r2SCAN+rVV10 gives the monoclinic tantalum pentoxide (100)/wolframite nickel tungstate (120) interface a work per unit area to separate the interface into two free surfaces of 1.12 J/m², a shortest nearest-neighbor distance across the interface of 2.03 Å and an interfacial dipole energy of -0.337 eV. r2SCAN+rVV10 gives the trigonal MgO2H2(0001)/cubic cadmium telluride (111)A interface, coincidence cell 3 a work per unit area to separate the interface into two free surfaces of 0.282 J/m², a shortest nearest-neighbor distance across the interface of 2.69 Å and an interfacial dipole energy of -0.565 eV. r2SCAN+rVV10 with HSE06 band edges predicts that the indium monoselenide (0001) [P63/mmc]/rhombohedral chromium(III) chloride (0001) heterointerface has a valence band discontinuity ΔEv (positive if higher in the film) of 2.74 eV and a conduction band discontinuity ΔEc (positive if higher in the film) of -0.0480 eV. r2SCAN+rVV10 predicts that the cubic aluminum phosphide (110)/cubic lead sulfide (100) interface has a work per unit area to separate the interface into two free surfaces of 0.663 J/m², a shortest nearest-neighbor distance across the interface of 2.27 Å and an interfacial dipole energy of 1.34 eV. r2SCAN+rVV10 with HSE06 band edges gives a cubic TaIr3(100) contact on cubic barium telluride (100) (remark: this method failed a lab check: a barrier's change between two metals on one substrate) an electron Schottky barrier of 0.467 eV and a hole Schottky barrier of 1.58 eV. r2SCAN+rVV10 predicts that the cubic barium fluoride (110)/monoclinic titanium trisulfide (001) interface has a work per unit area to separate the interface into two free surfaces of 0.290 J/m², a shortest nearest-neighbor distance across the interface of 3.23 Å and an interfacial dipole energy of -0.271 eV. r2SCAN+rVV10 predicts that the fcc rhodium(100)/hexagonal hafnium(0001) interface, coincidence cell 2 has a work per unit area to separate the interface into two free surfaces of 6.52 J/m², a shortest nearest-neighbor distance across the interface of 2.54 Å and a work function of the film minus that of the substrate of 0.546 eV. r2SCAN+rVV10 gives the cubic lithium chloride (100)/cubic carbon(110) interface, coincidence cell 4 a shortest nearest-neighbor distance across the interface of 3.09 Å. r2SCAN meta-GGA predicts that tetragonal YRu4Si2 (P42/mnm, no. 136) has a density of 8.51 g/cc, a formation energy ΔEcp relative to the most competing phases of 53 meV per atom, an E_coh per atom of 6.16 eV atom⁻¹ and a density of states at the Fermi level of 0.76 per eV per atom. r2SCAN meta-GGA gives the (2-1-12) trigonal Zn2Cr7Se3S6 surface (P-31m, no. 162) a surface energy σ of 0.41 J/m². a dielectric-dependent hybrid + SOC gives the junction between BaTi0.75Hf0.25O3 and strontium stannate, (001) orientation, at the in-plane lattice constant of BaTi0.75Hf0.25O3 (remark: this method failed a lab check: barrier for electrons) a conduction band discontinuity ΔEc (positive if higher in the second layer) of 0.160 eV. r2SCAN meta-GGA predicts that cubic Hf3TaN (Pm-3m, no. 221) has a bulk modulus B of 176 GPa. r2SCAN+rVV10 with HSE06 band edges predicts that the cubic lead telluride (111)/orthorhombic lead bromide (001) heterointerface has a valence band discontinuity ΔEv (positive if higher in the film) of 2.80 eV and a conduction band discontinuity ΔEc (positive if higher in the film) of -0.329 eV. r2SCAN meta-GGA predicts that orthorhombic Ti3Ta5C4 (Pmc21, no. 26) has a mean atomic volume of 13.5 Å³ per atom. r2SCAN+rVV10 gives orthorhombic ZrNbAl6 (Cmmm, no. 65) an interfacial adhesion work W_adh with Al(001) at the r²SCAN+rVV10 level of 3.76 J/m². r2SCAN+rVV10 with HSE06 band edges gives P63mc AlN(11-20) on Pcca BiGaO3(100), fit 3 a valence band discontinuity ΔEv (positive if higher in the film) of 0.0303 eV and a conduction band discontinuity ΔEc (positive if higher in the film) of 2.73 eV.